Simulation summary

Zr2PdCu3Al2 (P3m1) was studied in DFT (r2SCAN), where its bare intraband plasma frequency ħω_p equals 3.12 eV, its minimum principal-axis bare plasma energy ħω_p,min equals 1.92 eV, its energy of the lowest plasmon mode equals 14.35 eV, its solar absorptance at zero transmittance equals 49 %, its visible light transmittance of a 10 nm film equals 23 % and its width of the hyperbolic frequency range equals 0.01 eV. Within r²SCAN+rVV10 shifted to the HSE06 gap, Bi2CrSe6Tl3 (C2/m) is found to have a calculated blueshift of the absorption onset from the bandgap of 0.57 eV, a direct absorption edge (α = 10 μm⁻¹) of 1.70 eV, an absorption coefficient at 589 nm from direct transitions of 17 per μm and a photovoltaic efficiency limit of a 0.5 μm film from direct optical transitions of 13.4 %. Within hybrid DFT (HSE06), AgCl6Mn2 (P-31m) is found to have a calculated E_gap of 0.0 eV. AgO5PbPu (C2/c) was studied in DFT (r2SCAN), where its average electron effective mass equals 5.70 m0. Within DFT (r2SCAN), CuAu5Ga2 (Pbam) is found to have a density of states at the Fermi energy of 0.26 per eV per atom. Within r²SCAN+rVV10, HgCd4Te5 (R3m) is found to have an average QTAIM charge of Hg of 0.18 e, an average QTAIM charge of Cd of 0.61 e and an average QTAIM charge of Te of -0.52 e. CrF4In2 (P2/m) was studied in r²SCAN+U+rVV10, where its 5s-projected electron count per In site in the occupied bands equals 1.2, its In 5s-band center vs. E_F (occupied states) equals -4.86 eV, its 5p-projected electron count per In site in the occupied bands equals 1.1, its In 5p-band center vs. E_F (occupied states) equals -4.54 eV, its 3d-projected electron count per Cr site in the occupied bands equals 4.3 and its Cr 3d-band center vs. E_F (occupied states) equals -2.59 eV. Within DFT (r2SCAN), AlGe3Yb2 (Pnma) is found to have an atomic volume of 21 Å³ per atom.